First-principles data

| formula | space group | case | method | remark | result |
|---|---|---|---|---|---|
| cubic Mo | Im-3m, #229 | random distribution of In on the Mo sublattice, concentration of 12.0 per 100 host sites | DFT-PBEsol | - | crystallographic density D_x 10.4 g/cm³; (V − V_perfect)/V_perfect at equal number of lattice sites (uncertainty ≥ 0.5 pp) 3.4 % |
| tetragonal (P42/nmc) Hf0.5Zr0.5O2 co-doped with 6.25 at.% Y and 3.12 at.% W (cation basis) | - | fully relaxed, single Zr15Hf14Y2WO64 SQS | r²SCAN+rVV10 | - | volumetric mass density 8.121 g/cm³; effective polar-mode frequency 208 1/cm |
| cubic AlZr3 | Pm-3m, #221 | random distribution of Zr on the Al sublattice, defect-to-lattice-site ratio 5.8:100, corresponding to 23% of the aluminum positions | DFT-PBEsol | - | crystallographic density D_x 6.29 g/cm³; (V − V_perfect)/V_perfect at equal number of lattice sites (uncertainty ≥ 0.5 pp) 2.7 % |
| polar orthorhombic ZrO2 (space group 29) with cation-site Ca at 6.25% and compensating O vacancies on 3.12% of the O sublattice | - | (001) film, 0% biaxial strain, one Zr30Ca2O62 SQS | r²SCAN+rVV10 | the polar phase is strongly distorted | volumetric mass density 5.792 g/cm³; effective polar-mode frequency 266 1/cm |